With RPBE//r2SCAN+rVV10, we obtain for the reaction Ru(dmbd)(CO)3 → Ru(dmbd)(CO)2* + CO* (Ru(dmbd)(CO)3 = tricarbonyl(2,3-dimethylbutadiene)ruthenium) on clean TiN(100) (1.16 nm² of surface per supercell) (remark: not checked against measurements) a reaction energy (from the separated reactants to the adsorbed products, with the surface annealed) of 0.99 eV. With rev-vdW-DF2, we obtain for the reaction Ru(acac)2* → Ru(CH3C(O)CHC(CH2)O)(acac)* + H* on Ru(10-11) (acac: acetylacetonate) (remark: this method puts whole depositions too far uphill) a reaction energy (each species adsorbed separately) of -0.72 eV. With RPBE//rev-vdW-DF2, we obtain for the reaction Ru(chd)* → Ru(cyclo[CH2CHCHCHCHCH])* + H* on Al-terminated RuAl(100) (chd: 1,3-cyclohexadiene) (remark: this method puts whole depositions too far uphill) a reaction energy (each species adsorbed separately) of 0.24 eV. Calculations on the reaction CH2CHCCH2* + O* → CH2CHCCH* + OH* on the Rh(211) surface with rev-vdW-DF2 (remark: not checked against measurements) yield a reaction energy (each species adsorbed separately) of -0.61 eV. With r2SCAN+rVV10//rev-vdW-DF2, we obtain for CH3C(O)CH2O(ads) → CH2C(O)CH2O(ads) + H(ads) on the Cu(111) surface (remark: not checked against measurements) a reaction energy (each species adsorbed separately) of 0.22 eV. Calculations on the H-loss step CH3CH2CH2CH* → CH3CH2CH2C* + H* on the ScSi(010) slab (Sc/Si-terminated, bulk cell edges c < a < b) with rev-vdW-DF2 (remark: not checked against measurements; the program warned about an electronic state) yield a reaction energy (each species adsorbed separately) of -0.19 eV. Calculations on the reaction Br2* → 2 Br* on Si-terminated tetragonal MoSi2(112) with r2SCAN+rVV10//rev-vdW-DF2 (remark: not checked against measurements) yield a reaction energy (each species adsorbed separately) of -2.83 eV. Calculations on CHOH(ads) → COH(ads) + H(ads) on the Ni(111) surface with RPBE//rev-vdW-DF2 (remark: not checked against measurements) yield a reaction energy (each species adsorbed separately) of -0.70 eV. Calculations on the reaction [C4H7O2]* + Mo(CO)6 → [C4H7O2]Mo(CO)5* + CO at a full inhibitor layer of butanoic acid (bound by nPrCOOH + OH* → C4H7O2* + H2O; 3.4 per nm²), less one molecule per cell, on amorphous SiO2 surface with an OH density of 4.1 nm⁻² (1.45 nm² of surface per supercell) with HSE06-D3(BJ)//r2SCAN+rVV10 (remark: not checked against measurements; one patch of a glass that a learned potential made; the slab has a lower form) yield a reaction energy (from the separated reactants to the adsorbed products) of 0.35 eV and a reaction energy (from the separated reactants to the separated products) of 0.38 eV. Calculations on RuF5(ad) + SiI3(ad) → RuF4(ad) + SiFI3(ad) on RuSi(110) (CsCl prototype, Ru/Si termination) with r2SCAN+rVV10//rev-vdW-DF2 (remark: this method puts whole depositions too far uphill) yield a reaction energy (each species adsorbed separately) of 0.65 eV. Calculations on the reaction SiCl2OC(CH3)(CHC(CH3)(O))* → acac* + SiCl2* on Ni/Si-terminated NiSi(010) (axes b < a < c) (acac: acetylacetonate) with rev-vdW-DF2 (remark: not checked against measurements) yield a reaction energy (each species adsorbed separately) of -0.68 eV. With r2SCAN+rVV10, we obtain for the reaction [C5H7O2]* + Ru(tmm)(CO)3 → [C5H7O2]Ru(tmm)(CO)2* + CO (Ru(tmm)(CO)3 = tricarbonyl(trimethylenemethane)ruthenium) at a full inhibitor layer of acetylacetone (enol) (bound by Hacac → C5H7O2* + H*; 2.6 per nm²) on bare C54-phase TiSi2(001) (1.57 nm² of surface per supercell) (remark: not checked against measurements; the slab has a lower form) a reaction energy (from the separated reactants to the separated products) of 1.84 eV.